Calculated properties

## decomposition of surface-bound H2O to surface-bound OH and H on Ru(0001) with 2.9 coadsorbed CH2CHCH2 per nm², 1.02 nm² cell
harmonic transition-state theory on optB88-vdW//rev-vdW-DF2 results
remark: the same calculation in rev-vdW-DF2 missed its lab check on clean surfaces' barriers
log10 of the forward rate constant in s⁻¹ at 200 °C: 7.5
log10 of the forward rate constant in s⁻¹ at 300 °C: 8.4
log10 of the forward rate constant in s⁻¹ at 400 °C: 9.0
common logarithm of the rate constant of the back reaction in s⁻¹ per site, at 300 °C and unit coverages: 3.9

## dissociation of adsorbed CH3C(C)NCCH2 into adsorbed CH3CC and CH2CN on Al/Cu-terminated η2-CuAl(001) (axis setting b < c < a)
harmonic transition-state theory on RPBE//rev-vdW-DF2 results
log10 of the forward rate constant in s⁻¹ at 200 °C: 1.8
log10 of the forward rate constant in s⁻¹ at 300 °C: 4.1
log10 of the forward rate constant in s⁻¹ at 400 °C: 5.6
common logarithm of the rate constant of the back reaction in s⁻¹ per site, at 300 °C and unit coverages: -2.0

## the reaction Mo(acac)3* + H* → Mo(acac)2* + Hacac* on Mo(110) precovered with 9.1 H per nm², 1.75 nm² cell, Hacac: acetylacetone (enol), acac: acetylacetonate
harmonic transition-state theory on r2SCAN+rVV10//rev-vdW-DF2 results
remark: the same calculation in rev-vdW-DF2 missed its lab check on clean surfaces' barriers; the barrier may be too low, as DFT didn't follow the whole path; DFT didn't follow the whole path; may be too fast, as any rise to the separated fragments isn't counted
log10 of the forward rate constant in s⁻¹ at 200 °C, per site at unit coverages: -18.9
log10 of the forward rate constant in s⁻¹ at 300 °C, per site at unit coverages: -13.3
log10 of the forward rate constant in s⁻¹ at 400 °C, per site at unit coverages: -9.3

## reaction Rh(EtCp)(chd)* → Rh(chd)* + (EtCp)* on Rh(111) precovered with 7.6 CO per nm², 1.57 nm² cell, chd: 1,3-cyclohexadiene
harmonic transition-state theory on optB88-vdW//rev-vdW-DF2 results
remark: the same calculation in rev-vdW-DF2 missed its lab check on clean surfaces' barriers; a lower path may have been missed; DFT didn't follow the whole path; may be too fast, as any rise to the separated fragments isn't counted
log10 of the forward rate constant in s⁻¹ at 200 °C: 8.1
log10 of the forward rate constant in s⁻¹ at 300 °C: 8.8
log10 of the forward rate constant in s⁻¹ at 400 °C: 9.2

## reaction Mo((CH3)3CNH)((CH3)3CN)N* → Mo((CH3)3CN)2N* + H* on Mo/N-terminated β-Mo2N(001)
harmonic transition-state theory on r2SCAN+rVV10//rev-vdW-DF2 results
remark: the same calculation in rev-vdW-DF2 missed its lab check on barriers; the program warned about an electronic state; the barrier may be far too high, as the path may not begin at the reactant's lowest pose
log10 of the forward rate constant in s⁻¹ at 200 °C: 1.9
log10 of the forward rate constant in s⁻¹ at 300 °C: 4.0
log10 of the forward rate constant in s⁻¹ at 400 °C: 5.4
common logarithm of the rate constant of the back reaction in s⁻¹ per site, at 300 °C and unit coverages: 2.6

## reaction Ir(MeCp)(chd)* + H* → Ir(chd)* + MeCpH* on Ir(211), MeCpH: 1-methylcyclopentadiene, chd: 1,3-cyclohexadiene
harmonic transition-state theory on optB88-vdW//rev-vdW-DF2 results
remark: the same calculation in rev-vdW-DF2 missed its lab check on barriers; an adsorbate's ring lies on the surface, and has nearly left its metal; the saddle is only one stage's, and another may be higher; DFT didn't follow the whole path
log10 of the forward rate constant in s⁻¹ at 200 °C, per site at unit coverages: -11.4
log10 of the forward rate constant in s⁻¹ at 300 °C, per site at unit coverages: -7.2
log10 of the forward rate constant in s⁻¹ at 400 °C, per site at unit coverages: -4.3

## reaction Al(iPr-amd)* → Al* + iPr-amd* on Al/Cu-terminated θ-CuAl2(101), iPr-amd: N,N'-diisopropylacetamidinate
harmonic transition-state theory on RPBE//rev-vdW-DF2 results
remark: the saddle has no imaginary mode on a rigid slab; the surface itself rearranges
log10 of the forward rate constant in s⁻¹ at 200 °C: 3.2
log10 of the forward rate constant in s⁻¹ at 300 °C: 4.7
log10 of the forward rate constant in s⁻¹ at 400 °C: 5.7
common logarithm of the rate constant of the back reaction in s⁻¹ per site, at 300 °C and unit coverages: 11.2

## reaction Ni(EtCp)2* → Ni(EtCp)* + (EtCp)* on Al/Ni-terminated NiAl(110) precovered with 12.2 Al per nm², 1.64 nm² cell
harmonic transition-state theory on r2SCAN+rVV10//rev-vdW-DF2 results
remark: the same calculation in rev-vdW-DF2 missed its lab check on clean surfaces' barriers; DFT didn't follow the whole path; may be too fast, as any rise to the separated fragments isn't counted
log10 of the forward rate constant in s⁻¹ at 200 °C: 6.3
log10 of the forward rate constant in s⁻¹ at 300 °C: 7.4
log10 of the forward rate constant in s⁻¹ at 400 °C: 8.3
log10 of the reactive sticking coefficient at 300 °C: -0.9

## the reaction tmeda* → CH3N(CH2)CH2CH2N(CH3)CH3* + H* on Co/Si-terminated CoSi2(110), tmeda: tetramethylethylenediamine
harmonic transition-state theory on optB88-vdW//rev-vdW-DF2 results
remark: the same calculation in rev-vdW-DF2 missed its lab check on barriers
log10 of the forward rate constant in s⁻¹ at 200 °C: 4.2
log10 of the forward rate constant in s⁻¹ at 300 °C: 5.9
log10 of the forward rate constant in s⁻¹ at 400 °C: 7.1
common logarithm of the rate constant of the back reaction in s⁻¹ per site, at 300 °C and unit coverages: 5.5
log10 of the reactive sticking coefficient at 300 °C: -0.5

## reaction Sc(Me-amd)Cp2* → Sc(cyclo[CCHCHCHCH])(Me-amd)(Cp)* + H* on Al/Sc-terminated Al3Sc(111) precovered with 10.3 Sc per nm², 2.03 nm² cell, Me-amd: N,N'-dimethylacetamidinate
harmonic transition-state theory on r2SCAN+rVV10//rev-vdW-DF2 results
remark: the same calculation in rev-vdW-DF2 missed its lab check on clean surfaces' barriers; may include the slab's own magnetism; the program warned about an electronic state; an adsorbate's ring lies on the surface, and has nearly left its metal; an adsorbed state may be short-lived; it may split as it lands; the barrier may be far too high, as the path may not begin at the reactant's lowest pose; the surface itself rearranges; the barrier may be far too high, as the top wasn't joined to the reactant; no saddle, as the path falls straight to the products; may be too fast, as any rise to the separated fragments isn't counted
log10 of the forward rate constant in s⁻¹ at 200 °C: 12.3
log10 of the forward rate constant in s⁻¹ at 300 °C: 12.2
log10 of the forward rate constant in s⁻¹ at 400 °C: 12.2

## the reaction AlH2(Me-amd)* → AlH(Me-amd)* + H* on Al-terminated Ni2Al3(10-11), Me-amd: N,N'-dimethylacetamidinate
harmonic transition-state theory on rev-vdW-DF2 results
remark: this method missed its lab check on barriers
log10 of the forward rate constant in s⁻¹ at 200 °C: 6.8
log10 of the forward rate constant in s⁻¹ at 300 °C: 8.0
log10 of the forward rate constant in s⁻¹ at 400 °C: 8.9
common logarithm of the rate constant of the back reaction in s⁻¹ per site, at 300 °C and unit coverages: 7.3
log10 of the reactive sticking coefficient at 300 °C: 0.0

## elementary reaction cyclo[CH(SiCl2)CHCHCHCH]_ads → cyclo[CH(SiCl)CHCHCHCH]_ads + Cl_ads over Mo/Si-terminated tetragonal-phase MoSi2(110)
harmonic transition-state theory on optB88-vdW//rev-vdW-DF2 results
remark: the same calculation in rev-vdW-DF2 missed its lab check on barriers
log10 of the forward rate constant in s⁻¹ at 200 °C: 12.2
log10 of the forward rate constant in s⁻¹ at 300 °C: 12.3
log10 of the forward rate constant in s⁻¹ at 400 °C: 12.4
common logarithm of the rate constant of the back reaction in s⁻¹ per site, at 300 °C and unit coverages: 11.7

## reaction Ru(C6H6)(chd)* → Ru(cyclo[CH2CHCHCHCHCH])(C6H6)* + H* on Al-terminated RuAl(100) precovered with 6.2 CH3 per nm², 1.61 nm² cell, chd: 1,3-cyclohexadiene
harmonic transition-state theory on rev-vdW-DF2 results
remark: this method missed its lab check on clean surfaces' barriers; may be too fast, as any rise to the separated fragments isn't counted
log10 of the forward rate constant in s⁻¹ at 200 °C: 4.3
log10 of the forward rate constant in s⁻¹ at 300 °C: 5.8
log10 of the forward rate constant in s⁻¹ at 400 °C: 6.9